Q: What does LDA give for trigonal Sc2GeSb2Te7 (P-3m1, #164)?
A: The volume per atom is 28.6 Å3/atom.

Q: What does LDA give for SrAl4 (I4/mmm) (+1.6% biaxial strain in the (100) plane)?
A: The electronic DOS in a window of about ±0.2 eV centered on the Fermi energy is 0.280 states/eV per atom, the strain energy per atom is 3.428 meV/atom and the mean in-plane stress σ∥ (positive = tensile) is 1.616 GPa.

Q: What does HSE06 give for an ultrathin sheet of Zr4S5Se3?
A: The computed energy gap is 1.41 eV.

Q: What does rev-vdW-DF2 give for hexagonal Mo2SeTe3 (P-6m2, #187) (P3m1 order with 15% unlike pairs)?
A: The ΔE relative to the P-3m1 ordered structure (20% unlike pairs) is 1.639 meV/atom.